| Formula | Theory | Remark | Reaction energy for separately adsorbed reactants and products [eV] |
|---|---|---|---|
| CH2N(ads) → CH2(ads) + N(ads) on the Ni(111) surface | optB88-vdW//rev-vdW-DF2 | not checked against measurements | 0.39 |